Computed values

Task: estimate the r2SCAN+D4 result for LaZn3As3 (space group Pnma).
Answer: bulk elastic modulus 73 GPa